| formula | system | functional | remark | result |
|---|---|---|---|---|
| CH3Cl/Ru(0001) | - | rev-vdW-DF2 | this method missed its lab check | surface binding energy of the adsorbate, Eb (negative if bound) -0.66 eV; E_form (ref. CH4(g), HCl(g), H2(g)) 0.19 eV |
| HCHO on Si(100)-(2×1) where every dimer carries one OH on one atom and one H on the other, the OH always on the same side of the row | undissociated, 0.85 molecules/nm² | r2SCAN+rVV10 | not checked against measurements; at best metastable, as a reacted form is lower in r2SCAN+rVV10 | adsorption energy, negative when adsorption is favourable -0.54 eV |
| dicobalt hexacarbonyl tert-butylacetylene adsorbed on bare monoclinic HfO2(-111) | undissociated, 0.76 molecules/nm² | ωB97M-V//r2SCAN+rVV10 | not checked against measurements; at best metastable, as a reacted form is lower in r2SCAN+rVV10 | adsorption energy, negative when adsorption is favourable -1.83 eV |
| HI adsorbed on the hydroxylated α-Al2O3 (0001) surface (15.3 bridging OH nm⁻²) | undissociated, 0.73 molecules/nm² | r2SCAN+rVV10 | not checked against measurements; at best metastable, as a reacted form is lower in r2SCAN+rVV10 | adsorption energy, negative when adsorption is favourable -0.43 eV |
| pyrrolidine adsorbed on α-cristobalite SiO2(101) with 4.9 single silanols per nm² | undissociated, 0.61 molecules/nm² | r2SCAN+rVV10 | this method missed its lab check | adsorption energy, negative when adsorption is favourable -1.02 eV |
| TiI4 on an initially clean (100) surface of TiN | undissociated, 0.86 molecules/nm² | r2SCAN+rVV10 | this method missed its lab check | adsorption energy, negative when adsorption is favourable -4.49 eV |
| surface-bound SiBr3Cl on silicon-terminated tetragonal WSi2(112) | - | RPBE//rev-vdW-DF2 | the same calculation in rev-vdW-DF2 missed its lab check | surface binding energy of the adsorbate, Eb (negative if bound) 0.27 eV; energy of formation from HCl(g), SiH4(g), HBr(g) and H2(g) -2.38 eV |
| atomic I adsorbed on Si-terminated TaSi2(10-12) | - | r2SCAN+rVV10//rev-vdW-DF2 | the same calculation in rev-vdW-DF2 missed its lab check; the surface itself rearranges | surface binding energy of the adsorbate, Eb (negative if bound) -2.81 eV; formation energy ΔEf with respect to gaseous HI and H2 -1.72 eV |
| Sn(NMe2)4 adsorbed on hydroxylated hexagonal La2O3(0001), with 10.0 OH per nm² | undissociated, 0.83 molecules/nm² | ωB97M-V//r2SCAN+rVV10 | not checked against measurements; one of several forms of this termination; the surface is metastable, as it has a lower form; a bond of the surface opens | adsorption energy, negative when adsorption is favourable -1.57 eV |
| adsorbed NH3 on β-phase Mo2N(001) with a mixed Mo–N termination | - | optB88-vdW//rev-vdW-DF2 | the same calculation in rev-vdW-DF2 missed its lab check; the program warned about an electronic state | surface binding energy of the adsorbate, Eb (negative if bound) -1.30 eV |
| C2H6 adsorbed on Si-terminated IrSi(011) (axes b < a < c) | - | RPBE//rev-vdW-DF2 | the same calculation in rev-vdW-DF2 missed its lab check | surface binding energy of the adsorbate, Eb (negative if bound) 0.15 eV; formation energy ΔEf with respect to gaseous CH4 and H2 0.97 eV |
| Al(CH3CH(CH2)CH3)2(hfac) adsorbed on Al-terminated θ-CuAl2(001) | hfac: hexafluoroacetylacetonate | optB88-vdW//rev-vdW-DF2 | the same calculation in rev-vdW-DF2 missed its lab check | surface binding energy of the adsorbate, Eb (negative if bound) -2.99 eV; E_form (ref. Al(s), CH4(g), H2O(g), HF(g), H2(g)) 9.49 eV |
| MoCl4 adsorbed on Mo(110) precovered with 23.2 B per nm² | 1.12 nm² cell | RPBE//rev-vdW-DF2 | the same calculation in rev-vdW-DF2 missed its lab check on clean surfaces; an adsorbed state may be short-lived | surface binding energy of the adsorbate, Eb (negative if bound) -2.03 eV |
| TiCl3 adsorbed on Si-terminated C54 TiSi2(111) with 13.2 × 10¹⁴ atoms/cm² of predeposited Si | surface cell area 1.36 nm² | optB88-vdW//rev-vdW-DF2 | the same calculation in rev-vdW-DF2 missed its lab check on clean surfaces; the search may have missed a lower arrangement of the layer | surface binding energy of the adsorbate, Eb (negative if bound) -2.18 eV; weakening of adsorption relative to the clean surface (positive if weaker) -0.21 eV |
| NH3 on clean Ta-terminated θ-TaN(0001) | undissociated, 1.12 molecules/nm² | RPA@PBEsol//r2SCAN+rVV10 | not checked against measurements; the surface is metastable, as it has a lower form | adsorption energy, negative when adsorption is favourable -1.17 eV |
| HiPr-amd adsorbed on Co(0001) | HiPr-amd: N,N'-diisopropylacetamidine | optB88-vdW//rev-vdW-DF2 | the same calculation in rev-vdW-DF2 missed its lab check | surface binding energy of the adsorbate, Eb (negative if bound) -1.56 eV; E_form (ref. CH4(g), NH3(g), H2(g)) 5.07 eV |